Calculated properties

optB88-vdW//r2SCAN+rVV10 gives the reaction O-[C6H11]* + MoCl5 → O-MoCl4* + [C6H11]Cl at a full inhibitor layer of 3-hexyne (bound by hexyne + H* → C6H11*; 2.7 per nm²), less one molecule per cell, on a-WO₃ with 4.1 OH/nm² (W native oxide model) (1.46 nm² cell) (remark: not checked against measurements; may be too low, as electrons probably enter the slab's coarsely sampled conduction band; one patch of a glass that a learned potential made; other bonds change too) a reaction energy (from the separated reactants to the adsorbed products) of -0.64 eV and a reaction energy (from the separated reactants to the separated products) of -0.18 eV. r2SCAN+rVV10 gives the reaction C3H4F3S* → C3H4F3* + S* at a full inhibitor layer of CF3C2H4SH (bound by CF3C2H4SH → C3H4SF3* + ½ H2; 5.7 per nm²) on clean (0001) facet of Ru (1.57 nm² cell) (remark: this method missed its lab check on layers' densities and losses; the products may lie far above their lowest places) a reaction energy (to the adsorbed products) of 0.42 eV. ωB97M-V//r2SCAN+rVV10 predicts that the reaction MoF5* + H2 → MoHF4* + HF on amorphous MoO₃ slab with 4.1 OH per nm², standing in for the native oxide on Mo, on which O-H* + MoF₆ → O-MoF₅* + HF has taken place (1.46 nm² cell) (remark: not checked against measurements; one patch of a glass that a learned potential made; the precursor's own reaction is doubtful) has a reaction energy (from the separated reactants to the separated products) of 0.88 eV. ωB97M-V//r2SCAN+rVV10 predicts that the reaction O-[C3H9Si]* + Co(iPr-amd)2 → O-Co(iPr-amd)* + [C3H9Si]iPr-amd (Co(iPr-amd)2 = bis(N,N'-diisopropylacetamidinato)cobalt) at a full inhibitor layer of (dimethylamino)trimethylsilane (bound by SiMe3(NMe2) + H* → SiC3H9* + C2H7N; 2.8 per nm²) on a-SiO₂ with an OH site density of 4.1 sites/nm² (1.45 nm² cell) (remark: not checked against measurements; its electronic state is in doubt; one patch of a glass that a learned potential made; the slab has a lower form) has a reaction energy (from the separated reactants to the separated products) of 1.61 eV. HSE06-D3(BJ)//r2SCAN+rVV10 predicts that the reaction Ru(tmm)(CO)3 → Ru(tmm)(CO)2* + CO (Ru(tmm)(CO)3 = tricarbonyl(trimethylenemethane)ruthenium) on (0001) surface of β-Si₃N₄ bearing 6.0 Si-H bonds and 6.0 NH groups per square nanometer (1.50 nm² cell) (remark: not checked against measurements) has a reaction energy (from the separated reactants to the separated products) of 0.97 eV. ωB97M-V//r2SCAN+rVV10 gives the reaction O-H* + HfCl4 → O-HfCl3* + HCl at a full inhibitor layer of butanethiol (bound by BuSH + NH2* → C4H9S* + NH3; 3.8 per nm²), less one molecule per cell, on aminated monoclinic HfO2(001), with 3.8 bridging NH2 and 3.8 bridging OH per nm² (1.06 nm² cell) (remark: not checked against measurements; the slab has a lower form) a reaction energy (from the separated reactants to the separated products) of -0.32 eV. optB88-vdW//r2SCAN+rVV10 gives the reaction MoCp2H2 → MoH(C5H5)2* + H* (MoCp2H2 = bis(cyclopentadienyl)dihydridomolybdenum) at a full inhibitor layer of butanethiol (bound by BuSH → C4H9S* + ½ H2; 6.1 per nm²), less one molecule per cell, on clean (110) facet of W (1.48 nm² cell) (remark: not checked against measurements; other bonds change too; the inhibitors move aside, over an unknown barrier; the reference layer relaxed to a lower form) a reaction energy (from the separated reactants to the adsorbed products) of 0.34 eV. rev-vdW-DF2//r2SCAN+rVV10 predicts that the reaction Co(CO)3(NO) → O* + C3CoNO3* on clean (0001) facet of Co (0.84 nm² cell) (remark: not checked against measurements) has a reaction energy (from the separated reactants to the adsorbed products, with the surface annealed) of -4.33 eV.